r²SCAN gives GeO(SeO4) [C2/c] an atomic volume of 12.1 A^3/atom.